Computed values

PBEsol predicts that W₂CoPt₂Si₄ in P3m1, #156 (on the lattice of W2CoNi2Si4) has a D(E) averaged from about 0.2 eV below to about 0.2 eV above E_F of 0.392 states/eV per atom.
LDA predicts that VRhCoPd in Pmmm has a D(E) averaged from about 0.2 eV below to about 0.2 eV above E_F of 0.760 states/eV per atom, an average band velocity magnitude at E_F of 2.848 10⁵ m/s, a spin polarisation in the vicinity of the Fermi level of -21.08 %, a max. atomic spin moment m_s of 0.727 μ_B, a spin-orbit-induced magnetic anisotropy energy (positive for an easy axis) of 0.008 meV per atom and a MAE density (easy axis if positive) of 0.101 MJ/m³.
PET-OMat-S (machine-learned potential) predicts that Fe₃Co₅Pd₂ in P3m1, #156 has a VRH shear modulus G of 45.25 GPa, an isotropic Young's modulus in the Voigt–Reuss–Hill (VRH) scheme of 112.0 GPa, an elastic stiffness coefficient c11 of 136.2 GPa, an elastic stiffness coefficient c12 of 51.58 GPa, an elastic stiffness coefficient c13 of 17.80 GPa and an elastic stiffness coefficient c33 of 195.8 GPa.
PBEsol gives FeCo₅Li₂ in I4/mmm, #139 (-2.4% uniaxial strain along [100], other dimensions held) a D(E) averaged from about 0.2 eV below to about 0.2 eV above E_F of 0.937 states/eV per atom, a spin polarisation in the vicinity of the Fermi level of -60.84 %, a max. atomic spin moment m_s of 2.474 μ_B and a uniaxial stress (tension positive) of -6.654 GPa.
HSE06 gives AuInGeSe2S2 in C2 (+1.6% uniaxial strain along [100]) a first-shell Ge bond distance (max.) of 2.371 angstrom and an average transverse strain of -0.366 %.
HSE12s gives Ga₂Al₂NSb₃ in Cm, #8 a D(E) averaged from about 0.2 eV below to about 0.2 eV above E_F of 0.103 states/eV per atom.
LDA gives PbSiGe2 in Pmm2 (-0.75% biaxial strain in the (001) plane) a D(E) averaged from about 0.2 eV below to about 0.2 eV above E_F of 0.127 states/eV per atom.
GW (G0W0 from HSE06) gives Cu₂MoTe₄ in I4̄2m, #121 a calculated band gap of 1.0 eV.
LDA (VWN) predicts that spinel CuCr₂Te₄ (spins up-up-down-down) has a magnetic moment per atom of 0.0 μ_B/atom. When CuCr2Te4 (spinel, Fd-3m) is measured, the saturation moment per atom is 0.704 μB (4 K).
SevenNet-0 (machine-learned potential) predicts that Ba2PbS3 in P-3m1 (on the lattice of Ba2CaS3) has an elastic stiffness coefficient c44 of 31.03 GPa, a ν (Hill average) of 0.323, an aggregate compressional wave velocity V_P of 3.903 km s⁻¹, a polycrystalline transverse sound velocity of 1.997 km s⁻¹ and a θ_D from the mean sound velocity of 214.7 K.
SCAN+rVV10 gives CaInBr₆ in Fm3̄m, #225 an average volume per atom of 41 A^3/atom.
r²SCAN predicts that Cu₂HgGeS₂Se₂ in Fmm2, #42 (remark: doubtful: the gap is so narrow that the bands may be inverted) has a directionally averaged hole effective mass (harmonic mean) of 0.799 m_0.
LDA predicts that HfPtIn in P-62m has a calculated band gap of 0.0 eV.
PBEsol predicts that Ge₄Si₇C in P3m1, #156 (-0.75% biaxial strain in the (0001) plane) has a strain energy of 1.441 meV per atom and a mean in-plane stress σ_∥ (positive = tensile) of -1.508 GPa.
r²SCAN predicts that RbNaBa2P2 in P-4m2 has an average volume per atom of 36 A^3/atom.
MACE-MPA-0 (machine-learned potential) predicts that SrPtPb in P2₁3, #198 has an average volume per atom of 30 A^3/atom.
PET-MAD-S 1.6 (machine-learned potential) gives Cd6Si2NF in Fm-3m (remark: doubtful: the cell is unstable against strain in DFT) an elastic stiffness coefficient c11 of 99.66 GPa, an elastic stiffness coefficient c12 of 50.16 GPa and an elastic stiffness coefficient c44 of -11.24 GPa.
r²SCAN gives Pd₂CuSn in P4/mmm, #123 a lowest optical phonon frequency at Γ (imaginary shown as negative) of 93.49 cm⁻¹.
HSEsol+SOC gives NbMo₄PtAl₂ in Pm, #6 an average volume per atom of 15 A^3/atom.
LDA predicts that TiSnPtS6 in P3m1 has a calculated band gap of 0.2 eV.
PBEsol gives CoPt₂Pd₅ in I4/mmm, #139 (spins alternating (001) planes) a D(E) averaged from about 0.4 eV below to about 0.4 eV above E_F of 1.471 states/eV per atom and a max. atomic spin moment m_s of 2.132 μ_B.
PBEsol predicts that La₂AsBi in Fd3̄m, #227 has an energy difference ΔE with respect to the R3̄m ordered configuration of 0.788 meV per atom.
WC predicts that ordered Cd₀.₄Zn₀.₆Te in I4̄m2, #119 has a directionally averaged hole effective mass (harmonic mean) of 0.165 m_0.
PBEsol gives VGa in Cmcm, #63 a lowest optical phonon frequency at Γ (imaginary shown as negative) of 36.83 cm⁻¹.